Compound  Space group  Case  Theory  Remark  Result
SiO2/Si0.75Ge0.25(001) system with the in-plane lattice parameter fixed to that of Si  -  Si atom (bonded to 1 H at 1.54 Å and 3 Si at 2.35 to 2.37 Å; bonded to the added H; 1.5 Å into the Si0.75Ge0.25 from the interface) at interstitial H (charge -1; 0.5 Å into the Si0.75Ge0.25 from the interface) in a stack  r2SCAN ΔSCF on HSE06 geometries  atoms' shifts narrowly missed their lab check; one small model of the interface; the alloy is an ordered stand-in; the frozen core made Si's shifts 12% too large in test molecules  XPS binding-energy shift of Si 2p from the same atom's defect-free value -0.57 eV
Mg/Ti co-substituted wurtzite AlN with cation-site fractions of 12.5% Mg and 12.5% Ti  -  stress-free, one quasi-random Al36Mg6Ti6N48 cell, uniform polarization reversal through the layered hexagonal structure  r2SCAN meta-GGA  the same calculation in r2SCAN+rVV10 missed its lab check; real films switch at far lower fields  intrinsic Ec from the steepest slope of the path (forward) 18.2 MV/cm; intrinsic switching field from the maximum slope of the energy path, backward 18.2 MV/cm
gas-phase reaction GaCl(OiPr)2 → Ga(OiPr)2 + Cl  -  -  a collision-limit estimate on PBE0-D3(BJ)  not checked against measurements  log10 of the upper limit to the high-pressure-limit rate constant (s⁻¹) at 200 °C -29.1; log10 of the upper limit to the high-pressure-limit rate constant (s⁻¹) at 300 °C -21.2; log10 of the upper limit to the high-pressure-limit rate constant (s⁻¹) at 400 °C -15.5
aqueous wet-etch step in which two HF together break the Si-O bond of the SiO2 model Si(OH)3-OSiH3  -  3 further explicit waters, etchant at 1 mol/L, its parts already together, associative path  LC-ωPBE-D3(BJ)/SMD//B3LYP-D4  this method missed its lab check; the change with temperature is unreliable  decadic logarithm of the Eyring–Polanyi rate per bond in s⁻¹ at 80 °C with the pre-formed etchant complex at 1 mol dm⁻³ 1.9
amorphous SiO2 with 4.1 Si-CH3 per nm²  -  Sn atom (in a molecule with no bond to the surface; bonded to 4 N) of intact adsorbed Sn(NMe2)4, coverage 0.69 per nm²  r2SCAN ΔSCF on r2SCAN+rVV10 geometries  not checked against measurements; one small patch, and a learned potential made the glass  core-level Sn 3d5/2 binding-energy shift (relative to Sn bonded to 4 N in gaseous Sn(NMe2)4) -0.58 eV; initial-state part of the Sn 3d5/2 shift (relative to Sn bonded to 4 N in gaseous Sn(NMe2)4) -0.03 eV; final-state (screening) part of the Sn 3d5/2 shift (relative to Sn bonded to 4 N in gaseous Sn(NMe2)4) -0.55 eV
aqueous [MoOF6]²⁻ ion  -  pentagonal bipyramidal, singlet  ωB97M-V/SMD//B3LYP-D4 with 12 explicit outer waters  -  net IAO charge on the outer-sphere waters -0.34 e
initially bare Cu(110), after adsorbing 22.3 O per nm²  -  reaction 1/2 O2(g) → O(surface), 0.72 nm² cell  RPBE//r2SCAN+rVV10  r2SCAN+rVV10 missed its lab check; a rebuilt layer, which a real surface needn't reach; r2SCAN+rVV10's magnetism here may be an artefact  mean differential reaction energy over the range from zero to this coverage -0.95 eV; incremental reaction energy, averaged from 16.7 per nm² up to this coverage -0.81 eV
amorphous In-Ga oxide (In:Ga = 3:1)  -  In atom (bonded to 6 O; 3.19 Å from the defect) at interstitial H (charge -1; as a hydroxyl; nearest metals In at 2.6 Å, In at 2.6 Å, In at 3.2 Å, Ga at 3.2 Å and In at 3.3 Å)  r2SCAN meta-GGA  not checked against measurements; a learned potential made the glass; it may ionize in a larger cell; metals trap two of the electrons, and in HSE06 such forms are almost never as stable as charge +1; without the cell's charged background, about 0.2 eV higher per unit of positive charge; with the core hole its sign may differ  initial-state In 1s core-level binding energy shift relative to the In average in the defect-free film 0.42 eV; ΔEB(In 1s, initial state) with respect to the same site in the defect-free cell -0.01 eV
4H-SiC  P63mc  Ni migration by the interstitial mechanism, path: the lowest for long-range travel within one plane, charge 0  r2SCAN meta-GGA  it may have changed its form; not checked against measurements  Em at +2% biaxial (001) in-plane strain 1.615 eV
gaseous C2H5Br⁻  -  doublet, in loosely held pieces, anion of: bromoethane  ωB97X-D3(BJ)  -  Hirshfeld partial charge on bromine -0.86 e; Br Hirshfeld spin population 0.00
gas-phase reaction BiH2(NMe2) → BiH2 + NMe2  -  -  ωB97M(2)//PBE0-D3(BJ)  not checked against measurements  bond dissociation enthalpy, ΔH_298 172.0 kJ/mol
reaction Ir(EtCp)(cod)* → Ir(EtCp)* + cod* on Ir(111) precovered with 7.4 O per nm²  -  1.61 nm² cell, cod: 1,5-cyclooctadiene  RPBE//rev-vdW-DF2  DFT didn't follow the whole path  transition-state energy relative to the gas-phase reactant 2.30 eV
diamond cubic elemental silicon  -  O–S complex (O(i)–S(Si)), charge +1, spin 1/2, about C1 symmetry, nucleus: Si with 3 Si at 2.31 to 2.32 Å, with the most spin  HSE06 hybrid DFT  the isotropic part lacks core polarization  ²⁹Si Fermi contact term -185 MHz; axial component b of the ²⁹Si hyperfine tensor (A∥ = a + 2b) -53.1 MHz
amorphous InGaZnO4 of low density (4.75 g/cm³)  -  Ga atom (bonded to 5 O; to 4 O without the defect; 2.75 Å from the defect) at an O vacancy (charge +2; the missing O was bonded to 1 In and 2 Ga; nearest metals In at 2.0 Å, Ga at 2.7 Å, Ga at 3.0 Å, Ga at 3.2 Å and Ga at 3.7 Å)  r2SCAN meta-GGA  such values missed their lab check; a learned potential made the glass; includes a lasting rearrangement of the glass  ⁷¹Ga quadrupolar coupling constant C_Q -15.0 MHz; ηQ 0.89
(0001) face of beta-Si3N4 bearing 6.0 NH2 and 6.0 NH species per square nanometre  -  Hf atom (in H4HfN2; bonded to 2 N, and to 4 N of the surface) of the adsorbed product of the step N-H* + N-Hf(NH2)3* → (N)2Hf(NH2)2* + NH3 (earlier: HfCl4 binds at N-H and loses Cl as HCl, then NH3 replaces the grafted group's Cl with NH2, releasing HCl (three times)), coverage 0.67 per nm²  HSE06 ΔSCF on r2SCAN+rVV10 geometries  not checked against measurements; the product may have lower forms; less sure for a transition metal in a compound  Hf 4f7/2 CLS relative to Hf coordinated to 4 Cl in an isolated HfCl4 molecule -4.92 eV
tetragonal P42/nmc ZrO2 with Co substituting 9.38% of the cation sites and charge-compensating vacancies on 4.69% of the O sites  -  stress-free, one quasi-random Zr29Co3O61 cell  HSE06 hybrid DFT  not checked against measurements; the tetragonal cell is distorted, and is tetragonal only on average  min(apc, bpc, cpc) 5.072 Å; intermediate pseudocubic lattice parameter 5.073 Å; longest cell edge in the pseudocubic setting 5.144 Å